Simulation summary

| crystal | system | functional | remark | density of states at the Fermi level in cation plane 7 [per eV per cation] | density of states at the Fermi level in cation plane 8 [per eV per cation] |
|---|---|---|---|---|---|
| short-circuited metal-insulator-metal stack (metal: Mo(110), insulator: wurtzite Al0.67Sc0.33N(0001)) | 8 cation planes thick, ordered alloy with zigzag chains of the rarer cation, bcc Mo strained to fit the film, abrupt single-domain model, with 1/3 H added for each outermost cation at its top interface, polarized toward the top interface, planes counted from the interface that the polarization points away from | r2SCAN+rVV10 | not checked against measurements | 0.011 | 0.047 |
| shorted thin-film capacitor of wurtzite-structured AlN(0001) with Ti-terminated TiN(111) as top and bottom electrodes | 8 cation planes thick, rock-salt TiN strained to fit the film, abrupt single-domain model, with 1/3 N removed for each outermost cation at its top interface, polarized toward the top interface, planes counted from the interface that the polarization points away from | r2SCAN+rVV10 | not checked against measurements | 0.025 | 0.033 |
| a shorted capacitor of wurtzite AlN (0001) between RuAl(110) electrodes | 8 cation planes thick, CsCl-type RuAl strained to fit the film, abrupt single-domain model, polarized from bottom to top, with one N vacancy in the outermost layer at the top interface, one per 83 Å², neutral cell, planes counted from the interface that the polarization points away from | r2SCAN+rVV10 | not checked against measurements; the electrode is strained by up to 6.2%; an electrode reconstructed | 0.0042 | 0.021 |
| shorted capacitor of polar (Pca21) Hf0.5Zr0.5O2 (001) on Ti-ended TiN(111) and under Au(111) | 8 cation planes thick, ordered alloy, rock-salt TiN and fcc Au strained to fit the film, abrupt single-domain model, polarization counted from cubic fluorite, polarized toward the top interface, planes counted from the interface that the polarization points away from | r2SCAN+rVV10 | not checked against measurements; an electrode reconstructed | 0.0027 | 0.061 |
| shorted HfO2 FeCAP (Pca21 phase, (001) orientation) with RhAl(110) on both sides | 8 cation planes thick, CsCl-type RhAl strained to fit the film, abrupt single-domain model, polarization counted from cubic fluorite, polarized from bottom to top, with one O moved from the film's outermost layer into the electrode at the top interface, one per 79 Å², neutral cell, planes counted from the interface that the polarization points away from | r2SCAN+rVV10 | not checked against measurements; an electrode reconstructed | 0.0042 | 0.081 |
| a shorted capacitor of polar (Pca21) Hf0.5Zr0.5O2 (001) between ZrN(110) electrodes | 8 cation planes thick, ordered alloy, rock-salt ZrN strained to fit the film, abrupt single-domain model, polarization counted from cubic fluorite, planes counted from the interface that the polarization points away from | r2SCAN+rVV10 | not checked against measurements; the electrode is strained by up to 6.4%; an electrode reconstructed | 0.014 | 0.13 |
| a shorted capacitor of polar (Pca21) Hf0.5Zr0.5O2 (001) between Ti-ended TiN(111) electrodes | 8 cation planes thick, ordered alloy, rock-salt TiN strained to fit the film, abrupt single-domain model, polarization counted from cubic fluorite, with 1/2 H added for each outermost cation at its top interface, polarized away from the top interface, planes counted from the interface that the polarization points away from | r2SCAN+rVV10 | not checked against measurements; the film became distorted at an interface | 0.060 | 0.34 |
| short-circuited CoSi2(001)/Hf0.5Zr0.5O2(001)/CoSi2(001) capacitor with a ferroelectric Pca2_1 film and Si-terminated electrodes | 8 cation planes thick, ordered alloy, fluorite-type CoSi2 strained to fit the film, abrupt single-domain model, polarization counted from cubic fluorite, with 1/2 O added and 1/2 H added for each outermost cation at its top interface, polarized away from the top interface, planes counted from the interface that the polarization points away from | r2SCAN+rVV10 | not checked against measurements; the electrode is strained by up to 5.1%; an electrode reconstructed | 0.0068 | 0.19 |